r²SCAN gives silver tantalate (AgTaO$_{3}$) [#12] (+1.6% equibiaxial strain in (010), other strain components zero) an energy relative to the unstrained structure of 5.377 meV atom⁻¹ and a mean in-plane stress σ$_{∥}$ (positive = tensile) of 3.624 GPa.
GAM gives NaGeCl$_{3}$ [#161] ((0001) biaxial strain, ε = +0.75%) an energy relative to the unstrained structure of -0.045 meV atom⁻¹ and a mean in-plane stress σ$_{∥}$ (positive = tensile) of 0.121 GPa.
MACE-MPA-0 (machine-learned potential) gives Ti$_{4}$NbCo [#123] ([001], [100] shear strain component = +4.5%) an energy relative to the unstrained structure of 3.046 meV atom⁻¹ and a shearing stress of 1.412 GPa.
r²SCAN gives K$_{2}$SeI$_{4}$ [#139] ([001], [110] shear strain component = +3.38%) an energy relative to the unstrained structure of 0.570 meV atom⁻¹ and a shearing stress of 0.124 GPa.
PBEsol gives MgZnSi$_{2}$Sb$_{3}$P [#1] (uniaxial strain ε = -1.6% along [001]) an energy relative to the unstrained structure of 1.592 meV atom⁻¹ and a uniaxial stress (tension positive) of -1.222 GPa.
PET-OMat-S (machine-learned potential) predicts that silica (SiO$_{2}$) [#182] ([11$\bar{2}$0], [1$\bar{1}$00] shear strain component = +3.38%) has an energy relative to the unstrained structure of 1.652 meV atom⁻¹ and a shearing stress of 1.124 GPa.
PET-OMat-S (machine-learned potential) gives KAgC$_{2}$ [#123] ((110) biaxial strain, ε = -0.75%) an energy relative to the unstrained structure of 1.324 meV atom⁻¹ and a mean in-plane stress σ$_{∥}$ (positive = tensile) of -1.181 GPa.
PET-OMat-S (machine-learned potential) gives BaSb$_{2}$Al$_{2}$O$_{7}$ [#155] (+2.4% strain along the [11$\bar{2}$0] axis, no transverse cell relaxation) an energy relative to the unstrained structure of 3.623 meV atom⁻¹ and a uniaxial stress (tension positive) of 2.678 GPa.
PET-OMAD-S (machine-learned potential) gives LiAgAl$_{2}$Se$_{4}$ [#121] ([110], [001] shear strain component = +3.6%) an energy relative to the unstrained structure of 1.772 meV atom⁻¹ and a shearing stress of 0.690 GPa.
r2SCAN+D4 predicts that CuInSiS$_{4}$ [#82] ((001) biaxial strain, ε = +0.5%) has an energy relative to the unstrained structure of 0.147 meV atom⁻¹ and a mean in-plane stress σ$_{∥}$ (positive = tensile) of 0.218 GPa.
PET-OMat-S (machine-learned potential) gives MnCo$_{2}$Ga$_{3}$ [#123] ((110) biaxial strain, ε = -3.6%) an energy relative to the unstrained structure of 26.05 meV atom⁻¹ and a mean in-plane stress σ$_{∥}$ (positive = tensile) of -10.02 GPa.
PBEsol+D3(BJ) predicts that HgZn$_{4}$STe$_{4}$ [#160] (uniaxial strain ε = +1% along [1$\bar{1}$00]) has an energy relative to the unstrained structure of 0.408 meV atom⁻¹ and a uniaxial stress (tension positive) of 0.527 GPa.
MACE-MPA-0 (machine-learned potential) predicts that ordered Sc$_{0.5}$Al$_{0.5}$N [#166] ([1$\bar{1}$00], [11$\bar{2}$0] shear strain component = +6.75%) has an energy relative to the unstrained structure of 22.05 meV atom⁻¹ and a shearing stress of 10.41 GPa.
LDA predicts that wurtzite indium arsenide ((0001) biaxial strain, ε = -3%) has an energy relative to the unstrained structure of 20.70 meV atom⁻¹ and a mean in-plane stress σ$_{∥}$ (positive = tensile) of -4.168 GPa.
r²SCAN predicts that MgPb$_{3}$SnS$_{5}$ [#160] (uniaxial strain ε = -3.6% along [0001]) has an energy relative to the unstrained structure of 6.526 meV atom⁻¹ and a uniaxial stress (tension positive) of -2.284 GPa.
r²SCAN gives ordered Mg$_{0.5}$Hg$_{0.5}$S [#166] (+1% equibiaxial strain in (0001), other strain components zero) an energy relative to the unstrained structure of 1.265 meV atom⁻¹ and a mean in-plane stress σ$_{∥}$ (positive = tensile) of 0.820 GPa.
r²SCAN predicts that rhombohedral perovskite potassium niobate (uniaxial strain ε = -0.75% along [1$\bar{1}$00]) has an energy relative to the unstrained structure of 0.277 meV atom⁻¹ and a uniaxial stress (tension positive) of -0.702 GPa.
EAM (force field) predicts that CsCl-type nickel monoaluminide (uniaxial strain ε = -2% along [110]) has an energy relative to the unstrained structure of 2.251 meV atom⁻¹ and a uniaxial stress (tension positive) of -3.127 GPa.
PET-OMAD-S (machine-learned potential) predicts that Sc2ZrIn [P4/mmm] (+2% biaxial strain in the (001) plane, other dimensions held) (remark: doubtful: it relaxed to a cell whose proportions differ from the given one's by over 8%) has an energy relative to the unstrained structure of 7.119 meV atom⁻¹ and a mean in-plane stress σ$_{∥}$ (positive = tensile) of 2.486 GPa.
r²SCAN gives alarsite (aluminum arsenate) (+1.5% equibiaxial strain in (0001), other strain components zero) an energy relative to the unstrained structure of 1.413 meV atom⁻¹ and a mean in-plane stress σ$_{∥}$ (positive = tensile) of 1.064 GPa.
PBEsol gives Ag$_{2}$ZnGeTe$_{4}$ [#82] ([100], [001] shear strain component = +3.6%) an energy relative to the unstrained structure of 2.795 meV atom⁻¹ and a shearing stress of 0.843 GPa.
r²SCAN gives alpha-tin monosulfide [#62] (+2% equibiaxial strain in (100), other strain components zero) an energy relative to the unstrained structure of 4.881 meV atom⁻¹ and a mean in-plane stress σ$_{∥}$ (positive = tensile) of 1.446 GPa.
r²SCAN predicts that HfThCl$_{8}$ [#119] ((110) biaxial strain, ε = +1%) has an energy relative to the unstrained structure of 0.855 meV atom⁻¹ and a mean in-plane stress σ$_{∥}$ (positive = tensile) of 0.531 GPa.
LDA predicts that cubic silicon nitride (uniaxial strain ε = +2.4% along [001]) has an energy relative to the unstrained structure of 6.200 meV atom⁻¹ and a uniaxial stress (tension positive) of 10.54 GPa.
r²SCAN gives ordered In$_{0.5}$Al$_{0.5}$N [#26] ((010) biaxial strain, ε = -0.8%) an energy relative to the unstrained structure of 1.780 meV atom⁻¹ and a mean in-plane stress σ$_{∥}$ (positive = tensile) of -2.603 GPa.
SevenNet-0 (machine-learned potential) gives LiLa2CuO2S2 [P-4m2] (+0.8% biaxial strain in the (100) plane) an energy relative to the unstrained structure of 0.951 meV atom⁻¹ and a mean in-plane stress σ$_{∥}$ (positive = tensile) of 1.094 GPa.
MACE-MPA-0 (machine-learned potential) predicts that beta-tellurium trioxide (uniaxial strain ε = +1% along [0001]) has an energy relative to the unstrained structure of 0.613 meV atom⁻¹ and a uniaxial stress (tension positive) of 1.634 GPa.
PBEsol predicts that Hf$_{4}$PtPd [#123] (+2.4% strain along the [001] axis, no transverse cell relaxation) (remark: doubtful) has an energy relative to the unstrained structure of 5.990 meV atom⁻¹.
MACE-MPA-0 (machine-learned potential) gives Al$_{4}$NP$_{2}$Sb [#115] ((110) biaxial strain, ε = +0.8%) an energy relative to the unstrained structure of 0.949 meV atom⁻¹ and a mean in-plane stress σ$_{∥}$ (positive = tensile) of 0.981 GPa.
r²SCAN predicts that NiAs-type magnesium selenide ((0001) biaxial strain, ε = +0.75%) has an energy relative to the unstrained structure of 1.093 meV atom⁻¹ and a mean in-plane stress σ$_{∥}$ (positive = tensile) of 1.166 GPa.
BEEF-vdW predicts that In$_{3}$AlAs$_{2}$Sb$_{2}$ [#35] (uniaxial strain ε = +1% along [010]) has an energy relative to the unstrained structure of 0.613 meV atom⁻¹ and a uniaxial stress (tension positive) of 0.615 GPa.
MS0 gives tetragonal Al2GaInN4 [I-4] ((001) plane strained biaxially by +3%, remaining dimensions unchanged) an energy relative to the unstrained structure of 24.21 meV atom⁻¹ and a mean in-plane stress σ$_{∥}$ (positive = tensile) of 10.68 GPa.